Relaxed structures from a DFT study of a Si vacancy near the interface of Si3N4 on Si(001)

They can include metastable forms and reference structures, such as a clean host or a free molecule. Learned potentials proposed many of the starting structures, and made any amorphous part.

A periodic cell (H18N72Si162, charge -4), relaxed in HSE06:
252
Lattice="11.5491 0 0 0 11.5491 0 0.5542 0.4135 28.1478" pbc="T T T"
H 7.192 2.56 0.015
N 6.85 3.525 0.054
N 11.383 5.012 0.089
Si 6.551 8.943 0.089
N 6.524 10.631 0.125
H 0.16 5.923 0.381
N 4.04 3.943 0.472
N 4.141 0.21 0.573
Si 9.69 0.443 0.836
Si 9.912 4.547 1.003
Si 9.709 8.462 0.99
Si 2.484 3.475 1.174
Si 5.633 3.803 1.255
Si 2.532 11.521 1.264
Si 2.81 7.741 1.382
Si 5.621 11.412 1.441
Si 5.201 7.833 1.604
Si 9.944 2.366 2.247
Si 2.13 5.67 2.382
Si 9.768 6.387 2.394
Si 9.627 10.197 2.509
Si 5.941 1.913 2.634
Si 5.876 5.804 2.558
Si 2.153 9.655 2.625
Si 2.259 1.812 2.729
Si 5.688 9.691 2.977
Si 0.191 6.084 3.735
Si 0.185 2.148 3.81
Si 8.004 2.158 3.754
Si 7.869 6.069 3.81
Si 0.09 9.893 3.827
Si 3.954 5.801 3.936
Si 7.81 9.858 3.981
Si 4.094 1.874 4.156
Si 3.814 9.731 4.292
Si 0.189 4.121 5.123
Si 7.929 4.086 5.143
Si 0.171 0.248 5.248
Si 0.23 7.933 5.213
Si 7.857 0.274 5.268
Si 4.031 3.928 5.318
Si 7.844 7.905 5.292
Si 3.827 7.716 5.435
Si 3.865 11.623 5.651
Si 9.836 4.077 6.54
Si 9.792 0.161 6.615
Si 6.011 4.038 6.581
Si 2.064 4.062 6.596
Si 5.887 7.88 6.62
Si 9.83 7.923 6.572
Si 5.959 0.149 6.723
Si 1.974 8.118 6.845
Si 1.859 11.568 6.92
Si 9.837 2.15 7.918
Si 2.046 6.018 7.918
Si 9.847 5.991 7.937
Si 2.018 2.14 7.95
Si 5.967 2.138 7.987
Si 5.962 5.956 7.964
Si 10.06 9.802 8.015
Si 5.917 9.753 8.075
Si 1.002 9.843 8.702
Si 3.749 9.764 9.155
Si 3.984 2.135 9.29
Si 7.921 2.149 9.304
Si 3.99 5.987 9.279
Si 7.905 5.975 9.298
Si 7.985 9.752 9.252
Si 11.709 2.151 9.372
Si 0.197 6.008 9.354
Si 0.273 11.582 10.414
Si 4.036 11.667 10.539
Si 7.943 0.163 10.573
Si 4 4.076 10.649
Si 4.026 7.915 10.648
Si 0.264 8.038 10.565
Si 7.894 4.079 10.692
Si 11.719 4.101 10.703
Si 7.934 7.861 10.714
Si 9.922 11.646 11.843
Si 2.11 0.215 11.886
Si 5.973 0.219 11.866
Si 5.921 4.091 12.016
Si 2.111 7.837 12.045
Si 5.942 7.845 12.04
Si 9.918 7.791 12.009
Si 2.112 4.092 12.07
Si 9.816 4.082 12.071
Si 9.848 2.029 13.189
Si 5.999 9.876 13.241
Si 2.163 2.097 13.309
Si 5.911 2.12 13.276
Si 9.833 9.755 13.28
Si 2.096 9.862 13.266
Si 5.907 5.932 13.523
Si 9.816 5.953 13.542
Si 2.153 5.96 13.553
Si 7.896 2.017 14.482
Si 4.059 10.023 14.533
Si 11.747 2.029 14.558
Si 7.899 9.744 14.627
Si 11.734 9.784 14.663
Si 4.045 2.189 14.755
Si 7.837 5.843 14.89
Si 11.775 5.929 14.944
Si 4.035 5.925 15.067
Si 4.131 8.218 15.94
Si 7.866 11.721 15.891
Si 11.665 11.723 15.984
Si 4.03 0.279 16.099
Si 7.878 3.735 16.053
Si 11.724 3.795 16.072
Si 7.785 7.872 16.111
Si 11.853 7.985 16.209
Si 4.019 3.8 16.536
H 9.624 9.806 17.159
Si 9.704 0.675 17.25
Si 9.807 3.146 17.26
Si 9.755 8.31 17.279
Si 5.916 8.526 17.432
Si 2.367 8.679 17.368
Si 6.043 11.696 17.363
Si 2.006 11.786 17.374
Si 6.181 3.191 17.619
Si 1.822 3.306 17.704
N 6.088 10.126 18.159
N 2.126 10.246 18.25
N 6.289 1.529 18.465
N 1.64 1.637 18.472
N 2.787 7.44 18.544
N 5.667 7.382 18.736
H 6.374 6.655 18.764
H 6.844 10.087 18.849
N 9.82 3.98 18.871
N 6.663 4.316 18.937
N 1.35 4.514 18.941
H 11.601 7.197 18.881
N 4.032 5.104 19.44
Si 4.191 6.837 19.398
N 11.153 9.876 19.437
Si 9.953 11.143 19.361
Si 1.374 7.341 19.522
Si 9.842 8.7 19.594
Si 8.24 4.051 19.657
Si 11.344 4.233 19.748
Si 1.266 10.146 19.77
Si 0.8 1.359 20.023
N 8.779 10.066 20.109
N 10.692 0.851 20.208
Si 6.422 1.686 20.206
Si 5.386 4.296 20.173
Si 2.481 4.898 20.25
H 10.074 1.637 20.366
N 1.651 8.733 20.545
N 7.832 2.616 20.615
N 5.117 2.705 20.706
N 0.511 2.91 20.651
N 1.75 6.334 20.806
N 1.612 11.531 20.797
H 4.011 10.245 20.884
N 9.317 7.757 20.985
H 6.169 8.715 20.993
N 8.406 5.041 21.077
N 4.16 7.167 21.184
N 10.96 5.052 21.266
N 6.003 0.569 21.512
Si 2.582 7.717 21.525
H 6.528 5.783 21.597
Si 8.38 9.22 21.585
N 5.789 5.097 21.656
Si 9.605 6.143 21.68
N 6.649 9.24 21.721
N 3.093 4.374 21.804
N 4.006 10.404 21.891
Si 11.257 3.473 22.034
Si 8.315 3.583 21.984
Si 4.898 1.795 22.159
Si 4.29 5.694 22.2
Si 2.661 11.475 22.223
Si 5.72 10.581 22.294
N 3.182 1.575 22.359
N 9.793 2.762 22.374
H 11.595 8.723 22.473
Si 2.511 3.107 22.828
H 11.018 11.568 22.813
N 11.308 7.947 23.055
N 2.409 8.076 23.113
N 0.829 3.044 23.213
N 8.981 9.538 23.222
N 9.282 6.412 23.416
N 8.008 3.8 23.694
N 5.444 2.022 23.821
Si 9.816 8.08 23.831
N 2.093 10.842 23.796
N 10.889 11.523 23.822
N 8.228 0.94 23.869
Si 9.117 2.407 23.898
N 4.223 5.933 23.908
Si 1.109 7.425 23.943
N 6.065 10.812 24.005
N 1.368 5.785 24.112
H 4.427 7.924 24.239
Si 9.228 11.071 24.193
Si 2.663 9.253 24.311
N 3.086 3.517 24.369
Si 6.591 0.871 24.456
Si 8.393 5.313 24.483
H 0.618 5.276 24.572
N 4.299 8.828 24.681
Si 11.998 2.75 24.842
Si 2.837 5.19 24.754
Si 0.801 11.544 24.781
N 7.039 6.277 24.888
Si 5.489 5.628 25.023
N 10.292 2.521 25.058
Si 4.464 2.777 25.077
N 1.396 8.448 25.319
Si 5.565 9.758 25.294
N 1.303 1.487 25.53
N 10.088 8.403 25.549
N 5.226 4.129 25.79
N 11.95 4.083 25.91
N 8.79 10.821 25.856
N 9.106 4.865 26.013
N 6.571 0.996 26.192
N 11.889 10.723 26.151
N 3.925 1.709 26.311
Si 10.307 3.714 26.26
N 6.972 8.825 26.269
Si 11.652 9.049 26.267
Si 6.765 7.067 26.446
Si 8.799 9.213 26.367
N 2.815 5.326 26.489
N 4.74 10.569 26.511
N 5.188 6.505 26.556
Si 5.035 0.614 27.017
Si 2.31 1.707 26.957
H 4.068 10.011 27.019
Si 4.44 5.051 27.084
Si 7.99 11.922 27.052
Si 1.42 4.561 27.18
H 10.253 3.216 27.632
Si 8.579 5.067 27.698
N 7.795 6.573 27.674
Si 11.982 11.081 27.844
N 9.036 1.304 27.898
N 2.076 3.172 27.937
N 11.579 9.256 28.02
N 2.029 11.878 28.001
H 8.36 7.302 28.095
H 3.007 8.341 28.09
N 8.827 8.994 28.068

A periodic cell (H18N72Si162), relaxed in HSE06:
252
Lattice="11.5491 0 0 0 11.5491 0 0.5542 0.4135 28.1478" pbc="T T T"
H 7.202 2.581 0.041
Si 6.556 8.947 0.042
N 6.868 3.549 0.092
N 11.419 5.009 0.125
N 6.543 10.635 0.135
H 0.105 5.981 0.276
N 4.043 3.939 0.489
N 4.149 0.218 0.583
Si 9.704 0.453 0.814
Si 9.932 4.557 1.003
Si 9.715 8.479 0.973
Si 2.484 3.467 1.166
Si 2.541 11.524 1.248
Si 5.635 3.814 1.265
Si 2.816 7.739 1.376
Si 5.632 11.408 1.427
Si 5.21 7.848 1.576
Si 9.959 2.36 2.242
Si 2.126 5.682 2.387
Si 9.775 6.404 2.397
Si 9.631 10.207 2.502
Si 5.988 1.901 2.618
Si 5.855 5.84 2.576
Si 2.157 9.655 2.611
Si 2.257 1.805 2.725
Si 5.708 9.684 2.966
Si 0.187 6.089 3.744
Si 0.19 2.148 3.818
Si 8.046 2.12 3.773
Si 7.875 6.048 3.797
Si 0.092 9.898 3.805
Si 3.924 5.856 3.971
Si 7.828 9.839 3.98
Si 4.128 1.952 4.084
Si 3.827 9.772 4.255
Si 0.175 4.124 5.119
Si 7.923 4.06 5.123
Si 0.168 0.227 5.247
Si 0.147 7.963 5.211
Si 7.947 0.214 5.315
Si 4.044 3.967 5.31
Si 7.817 7.884 5.274
Si 4.007 0.144 5.536
Si 3.83 7.806 5.464
Si 9.819 3.992 6.513
Si 6.017 4.041 6.567
Si 2.065 4.141 6.553
Si 9.78 7.803 6.591
Si 5.885 7.855 6.624
Si 6.025 0.192 6.71
Si 2.017 0.298 6.734
Si 9.886 11.6 6.748
Si 1.874 8.078 6.846
Si 9.85 2.098 7.936
Si 9.774 5.867 7.925
Si 6 2.161 7.988
Si 2.075 2.277 7.965
Si 5.939 5.937 7.967
Si 2.012 6.024 7.977
Si 5.931 9.766 7.984
Si 9.873 9.558 8.155
Si 1.828 10.115 8.329
Si 0.2 2.135 9.334
Si 7.937 2.126 9.315
Si 4.034 2.191 9.295
Si 7.859 5.924 9.315
Si 11.66 5.901 9.323
Si 3.978 5.993 9.288
Si 3.977 9.846 9.335
Si 7.847 9.688 9.365
Si 0.469 11.531 10.278
Si 11.496 7.893 10.529
Si 4.119 0.233 10.62
Si 7.97 11.695 10.583
Si 7.884 4.04 10.712
Si 11.722 4.038 10.743
Si 4.005 4.101 10.677
Si 3.948 7.891 10.684
Si 7.788 7.78 10.761
Si 10.012 11.53 11.738
Si 2.167 0.223 11.904
Si 6.046 0.225 11.933
Si 5.92 4.081 12.039
Si 1.963 7.915 11.967
Si 9.807 4.021 12.077
Si 2.113 4.1 12.081
Si 9.738 7.735 12.078
Si 5.842 7.821 12.108
Si 9.905 1.939 13.132
Si 2.166 2.113 13.32
Si 5.93 2.122 13.311
Si 9.825 9.732 13.282
Si 2.065 9.874 13.275
Si 5.985 9.864 13.271
Si 2.079 5.993 13.516
Si 5.86 5.905 13.555
Si 9.789 5.872 13.574
Si 7.941 1.972 14.456
Si 4.038 10.013 14.539
Si 11.753 2.005 14.56
Si 7.893 9.736 14.64
Si 11.713 9.772 14.677
Si 4.049 2.176 14.763
Si 7.802 5.827 14.906
Si 11.749 5.922 14.961
Si 3.982 5.939 15.064
Si 4.116 8.217 15.948
Si 7.868 11.712 15.898
Si 7.902 3.698 16.03
Si 11.652 11.713 15.993
Si 4.014 0.268 16.104
Si 11.726 3.778 16.066
Si 7.793 7.862 16.119
Si 11.843 7.978 16.222
Si 3.993 3.796 16.534
H 9.62 9.801 17.123
Si 9.701 0.667 17.264
Si 9.816 3.139 17.27
Si 9.753 8.31 17.297
Si 5.912 8.522 17.432
Si 2.361 8.676 17.381
Si 6.039 11.695 17.362
Si 1.994 11.779 17.383
Si 6.19 3.193 17.617
Si 1.815 3.297 17.715
N 6.095 10.124 18.14
N 2.114 10.24 18.243
N 6.286 1.538 18.442
N 1.631 1.632 18.462
N 2.777 7.43 18.533
N 5.653 7.375 18.713
H 6.385 6.676 18.792
N 9.821 3.98 18.86
N 6.667 4.315 18.918
N 1.349 4.509 18.93
H 11.598 7.191 18.876
H 6.825 10.085 18.858
N 4.03 5.094 19.42
Si 4.184 6.829 19.395
N 11.149 9.876 19.43
Si 9.95 11.142 19.384
Si 1.368 7.331 19.526
Si 9.838 8.706 19.611
Si 8.242 4.054 19.658
Si 11.345 4.234 19.751
Si 1.261 10.143 19.78
Si 0.799 1.359 20.034
N 8.774 10.069 20.114
N 10.69 0.859 20.204
Si 6.425 1.688 20.206
Si 5.385 4.294 20.167
Si 2.485 4.888 20.25
H 10.071 1.637 20.399
N 1.651 8.726 20.539
N 7.834 2.619 20.607
N 5.115 2.702 20.691
N 0.519 2.914 20.652
N 1.753 6.325 20.803
N 1.613 11.53 20.794
H 4.011 10.236 20.889
N 9.314 7.759 20.987
H 6.151 8.681 21.037
N 8.409 5.043 21.071
N 4.163 7.162 21.173
N 10.961 5.053 21.261
N 6.005 0.57 21.505
Si 2.586 7.713 21.523
N 5.795 5.097 21.642
H 6.536 5.781 21.585
Si 8.372 9.22 21.596
Si 9.608 6.144 21.681
N 6.646 9.237 21.73
N 3.104 4.372 21.802
N 4.007 10.404 21.895
Si 11.259 3.476 22.037
Si 8.316 3.587 21.985
Si 4.898 1.797 22.153
Si 4.299 5.692 22.199
Si 2.666 11.477 22.225
Si 5.719 10.582 22.294
N 3.183 1.578 22.356
N 9.794 2.764 22.373
H 11.603 8.731 22.477
Si 2.515 3.109 22.829
H 11.025 11.574 22.816
N 11.315 7.949 23.051
N 2.417 8.077 23.11
N 0.832 3.048 23.215
N 8.984 9.542 23.229
N 9.287 6.415 23.417
N 8.013 3.809 23.698
N 5.447 2.026 23.818
Si 9.824 8.082 23.827
N 2.097 10.847 23.798
N 10.894 11.533 23.824
N 8.232 0.945 23.873
Si 9.12 2.413 23.9
N 4.236 5.933 23.91
Si 1.116 7.425 23.938
N 6.067 10.819 24.007
N 1.379 5.787 24.109
H 4.433 7.929 24.247
Si 9.234 11.079 24.19
Si 2.669 9.256 24.305
N 3.09 3.519 24.373
Si 6.595 0.878 24.452
Si 8.399 5.321 24.484
H 0.622 5.274 24.551
N 4.3 8.831 24.693
Si 11.999 2.755 24.842
Si 2.846 5.193 24.75
Si 0.806 11.549 24.777
N 7.049 6.288 24.901
Si 5.499 5.631 25.026
N 10.292 2.529 25.067
Si 4.471 2.783 25.072
N 1.405 8.447 25.317
Si 5.562 9.77 25.291
N 1.3 1.492 25.54
N 10.099 8.404 25.552
N 5.238 4.129 25.797
N 11.953 4.089 25.915
N 8.806 10.834 25.864
N 9.11 4.88 26.027
N 6.577 1.001 26.196
N 11.897 10.723 26.15
N 3.93 1.721 26.32
Si 10.311 3.725 26.26
N 6.983 8.833 26.293
Si 11.663 9.048 26.256
Si 8.821 9.223 26.36
N 2.825 5.324 26.494
Si 6.773 7.066 26.454
N 4.757 10.57 26.531
N 5.198 6.504 26.574
Si 2.313 1.716 26.95
Si 5.041 0.624 27.011
H 4.036 10.032 26.988
Si 7.998 11.933 27.045
Si 4.45 5.046 27.082
Si 1.427 4.568 27.173
H 10.258 3.248 27.644
Si 8.587 5.088 27.701
N 7.789 6.586 27.709
Si 11.993 11.08 27.83
N 9.028 1.32 27.919
N 2.073 3.18 27.953
N 11.595 9.259 28.024
N 2.03 11.888 28.008
H 8.384 7.32 28.08
H 2.985 8.338 28.095
N 8.84 9.002 28.07

A periodic cell (H18N72Si162, charge +1, net moment 1 μB), relaxed in HSE06:
252
Lattice="11.5491 0 0 0 11.5491 0 0.5542 0.4135 28.1478" pbc="T T T"
H 7.192 2.588 0.033
Si 6.549 8.955 0.026
N 6.864 3.558 0.091
N 11.419 5.023 0.12
N 6.545 10.643 0.136
H 0.085 6.004 0.239
N 4.034 3.959 0.479
N 4.145 0.231 0.579
Si 9.702 0.47 0.794
Si 9.927 4.573 0.985
Si 9.708 8.491 0.961
Si 2.48 3.478 1.15
Si 5.621 3.829 1.248
Si 2.538 11.535 1.239
Si 2.805 7.744 1.356
Si 5.628 11.419 1.416
Si 5.197 7.857 1.556
Si 9.953 2.385 2.215
Si 2.12 5.687 2.368
Si 9.77 6.419 2.383
Si 9.62 10.226 2.482
Si 5.961 1.924 2.599
Si 5.844 5.854 2.562
Si 2.155 9.661 2.593
Si 2.255 1.822 2.709
Si 5.687 9.689 2.948
Si 8.019 2.192 3.72
Si 0.183 6.096 3.721
Si 0.189 2.185 3.787
Si 7.869 6.069 3.779
Si 0.084 9.915 3.771
Si 7.809 9.867 3.946
Si 3.916 5.852 3.956
Si 4.113 1.958 4.084
Si 3.815 9.772 4.247
Si 0.177 4.145 5.113
Si 7.919 4.099 5.125
Si 0.165 0.259 5.187
Si 7.835 0.286 5.213
Si 7.794 7.919 5.249
Si 0.164 7.979 5.168
Si 4.038 3.971 5.308
Si 3.835 7.797 5.441
Si 3.959 0.143 5.53
Si 9.824 4.072 6.515
Si 9.8 7.82 6.542
Si 9.797 0.252 6.568
Si 2.061 4.12 6.555
Si 6.011 4.052 6.565
Si 5.88 7.858 6.624
Si 5.979 0.21 6.701
Si 1.967 0.274 6.739
Si 1.881 8.032 6.815
Si 9.466 9.794 7.725
Si 9.818 2.178 7.934
Si 5.976 2.171 7.988
Si 2.054 2.252 7.969
Si 5.949 5.941 7.971
Si 9.797 5.936 7.964
Si 2.038 6 7.981
Si 5.885 9.775 7.971
Si 1.797 10.032 8.285
Si 11.724 2.094 9.33
Si 4.013 2.174 9.3
Si 7.912 2.151 9.315
Si 7.869 5.932 9.32
Si 11.709 5.88 9.346
Si 3.997 5.972 9.302
Si 7.813 9.729 9.385
Si 3.937 9.811 9.359
Si 0.376 11.494 10.307
Si 4.085 0.211 10.618
Si 7.943 0.183 10.598
Si 4.008 4.078 10.69
Si 7.888 4.051 10.727
Si 4.009 7.852 10.716
Si 11.727 4 10.752
Si 11.74 7.667 10.84
Si 7.872 7.783 10.757
Si 9.964 11.525 11.783
Si 6.014 0.213 11.94
Si 2.134 11.696 11.901
Si 9.813 4.017 12.09
Si 2.122 4.053 12.1
Si 5.925 4.072 12.051
Si 9.796 7.722 12.13
Si 5.919 7.815 12.114
Si 2.139 7.786 12.156
Si 9.894 1.941 13.157
Si 2.155 2.053 13.318
Si 5.922 2.111 13.319
Si 9.834 9.722 13.32
Si 2.09 9.831 13.321
Si 6.001 9.855 13.284
Si 2.158 5.885 13.626
Si 5.893 5.892 13.572
Si 9.807 5.853 13.61
Si 7.93 1.955 14.471
Si 11.751 1.984 14.572
Si 4.063 9.999 14.569
Si 7.899 9.717 14.664
Si 11.727 9.752 14.704
Si 4.044 2.15 14.771
Si 7.822 5.801 14.933
Si 11.773 5.895 14.995
Si 4.043 5.886 15.131
Si 7.876 11.694 15.913
Si 7.903 3.675 16.047
Si 4.132 8.194 15.968
Si 11.659 11.698 16.011
Si 4.03 0.253 16.127
Si 11.733 3.753 16.084
Si 7.801 7.841 16.137
Si 11.853 7.958 16.244
Si 4.013 3.763 16.564
H 9.632 9.785 17.116
Si 9.707 0.652 17.276
Si 9.819 3.119 17.282
Si 9.761 8.297 17.309
Si 2.371 8.666 17.393
Si 6.052 11.676 17.382
Si 2.003 11.768 17.398
Si 5.924 8.506 17.452
Si 6.198 3.167 17.633
Si 1.822 3.281 17.729
N 6.106 10.106 18.157
N 2.119 10.229 18.252
N 6.303 1.518 18.456
N 1.638 1.62 18.473
N 2.782 7.419 18.54
N 5.662 7.355 18.726
H 6.388 6.649 18.797
N 9.823 3.969 18.863
N 6.67 4.301 18.92
N 1.352 4.5 18.932
H 11.602 7.18 18.879
H 6.83 10.068 18.883
N 4.032 5.082 19.42
Si 4.188 6.816 19.402
N 11.149 9.87 19.436
Si 9.95 11.135 19.397
Si 1.37 7.32 19.532
Si 9.838 8.701 19.62
Si 8.244 4.046 19.663
Si 11.346 4.227 19.753
Si 1.262 10.134 19.788
Si 0.8 1.351 20.044
N 8.772 10.063 20.119
N 10.69 0.854 20.213
Si 6.431 1.677 20.218
Si 5.386 4.283 20.169
Si 2.487 4.878 20.254
H 10.07 1.631 20.411
N 1.651 8.715 20.543
N 7.836 2.613 20.614
N 5.116 2.69 20.689
N 0.52 2.909 20.656
N 1.757 6.315 20.808
N 1.612 11.521 20.8
H 4.01 10.229 20.893
N 9.311 7.754 20.991
N 8.409 5.039 21.071
H 6.138 8.654 21.065
N 4.166 7.155 21.176
N 10.961 5.05 21.26
N 6.007 0.563 21.513
Si 2.589 7.705 21.528
N 5.796 5.089 21.642
H 6.54 5.771 21.582
Si 8.367 9.213 21.6
Si 9.609 6.141 21.681
N 6.642 9.229 21.737
N 3.108 4.363 21.803
N 4.006 10.398 21.898
Si 11.259 3.475 22.039
Si 8.315 3.586 21.989
Si 4.895 1.792 22.154
Si 4.302 5.685 22.198
Si 2.666 11.472 22.228
Si 5.717 10.575 22.298
N 3.181 1.573 22.359
N 9.794 2.766 22.378
H 11.602 8.739 22.48
Si 2.514 3.103 22.831
H 11.021 11.582 22.812
N 11.313 7.954 23.049
N 2.418 8.075 23.112
N 0.831 3.046 23.217
N 8.981 9.542 23.231
N 9.289 6.414 23.417
N 8.01 3.81 23.701
N 5.445 2.029 23.817
Si 9.823 8.082 23.825
N 2.096 10.846 23.801
N 10.891 11.536 23.821
N 8.228 0.946 23.872
Si 9.116 2.414 23.903
N 4.234 5.934 23.905
Si 1.113 7.425 23.935
N 6.064 10.82 24.009
N 1.374 5.786 24.099
Si 9.232 11.082 24.186
H 4.43 7.932 24.252
Si 2.665 9.255 24.307
Si 6.592 0.88 24.448
N 3.087 3.521 24.373
H 0.616 5.271 24.533
Si 8.396 5.324 24.48
Si 2.841 5.195 24.741
N 4.295 8.833 24.699
Si 11.993 2.756 24.841
Si 0.804 11.551 24.772
N 7.048 6.294 24.897
Si 5.498 5.636 25.019
N 10.286 2.528 25.073
Si 4.47 2.789 25.069
N 1.401 8.444 25.319
Si 5.557 9.775 25.291
N 1.295 1.494 25.539
N 10.097 8.405 25.552
N 5.236 4.136 25.795
N 11.947 4.094 25.91
N 8.807 10.84 25.864
N 9.105 4.887 26.026
N 11.896 10.724 26.146
N 6.573 1.004 26.194
N 3.926 1.728 26.319
Si 10.307 3.731 26.257
N 6.981 8.841 26.292
Si 11.66 9.05 26.251
Si 6.768 7.072 26.447
Si 8.82 9.229 26.354
N 2.818 5.334 26.486
N 4.759 10.573 26.539
N 5.193 6.515 26.566
Si 2.309 1.724 26.942
Si 5.037 0.631 27.004
H 4.019 10.043 26.978
Si 7.995 11.94 27.038
Si 4.442 5.06 27.069
Si 1.422 4.578 27.162
H 10.257 3.267 27.647
Si 8.578 5.098 27.692
N 7.777 6.593 27.71
Si 11.991 11.086 27.82
N 9.018 1.336 27.913
N 2.066 3.191 27.948
N 11.592 9.267 28.023
N 2.025 11.898 28.006
H 8.377 7.327 28.073
H 2.968 8.34 28.078
N 8.834 9.007 28.065
